Computed values

Formula	Symmetry	System	Functional	Remark	Result
bare, unpassivated (101) surface of the anatase polymorph of TiO$_{2}$	-	O atom (bonded to C, and to Ti of the surface) of intact adsorbed HCOOH, coverage = 0.86/nm2	PBEsol ΔSCF on r²SCAN+rVV10 geometries	not checked against measurements	O 1s core-level shift with respect to C-bound O in gaseous HCOOH -0.70 eV
amorphous SiO$_{2}$ with 4.1 OH/nm²	-	H2 adsorbed on a full inhibitor layer of trimethoxy(phenyl)silane (bound by SiPh(OMe)3 + H* → SiC8H11O2* + CH4O; 2.1 per nm²), surface cell area 1.45 nm²	r²SCAN+rVV10	one patch of a glass that a learned potential made; the slab has a lower form	change in the cell's dipole moment on adsorption (positive if its positive end points outward) -0.01 e Å; zero-point correction to the adsorption energy, ΔE$_{ZPE}$ 0.04 eV; harmonic adsorption entropy at 250 °C and 1 bar -57 J/(mol K)
supported cluster of 5 nickel atoms on bare β-Si$_{3}$N$_{4}$(0001)	-	no reaction with the surface	r²SCAN+rVV10	this method missed its lab check; the surface is metastable, as it has a lower form	energy of the heaped or upright form less the flat-lying form 0.70 eV
gaseous CuCp(CNMe)	-	CNMe: methyl isocyanide	PBE0-D3(BJ)	-	shortest Cu-C distance, centre to ligand 1.782 Å; longest Cu–C distance from central atom to ligand 2.192 Å; q(Cu) of the central atom, IAO 0.85 e; net Bader charge on the Cu center 0.55 e
Al (aluminium)	Fm$\bar{3}$m	zirconium–vacancy pair moving on the aluminum sublattice, path: the lowest for long-range travel	r²SCAN	the same calculation in PBEsol missed its lab check	lowest eigenvalue of the saddle-point elastic dipole tensor relative to the orientation-averaged ground state (positive for lattice expansion) -5.7 eV; intermediate principal value of the saddle-point elastic dipole tensor relative to the orientation-averaged ground state (positive = expansive) -3.1 eV; largest eigenvalue of ΔP$_{ij}$ = P$_{ij}$(saddle) − ⟨P$_{ij}$(ground state)⟩ averaged over orientations (positive for lattice expansion) 5.7 eV
Hf(NEtMe)4 adsorbed on hydroxylated α-Al2O3(0001), with 15.3 bridging OH per nm²	-	coverage 0.73 per nm², intact	rev-vdW-DF2//r²SCAN+rVV10	not checked against measurements	E$_{slab}$+ads − E$_{slab}$ − E$_{ads}$,free -0.92 eV
cleavage of the SeH–vinyl bond upon electron attachment to the isolated molecule to give SeH and the C$_{2}$H$_{3}$⁻ anion	-	-	B2GP-PLYP-D3(BJ)//ωB97X-D3(BJ)	not checked against measurements	thermodynamic energy threshold E$_{thr}$ at 0 K 2.47 eV
initially bare Si(100), with buckled dimers (p(2×2)), after adsorbing 6.8 Cl per nm²	-	reaction Cl(g) → Cl(surface), 1.18 nm² cell	HSE06//r²SCAN+rVV10	r2SCAN+rVV10 missed its lab check on metals	mean reaction energy between zero coverage and this coverage -3.97 eV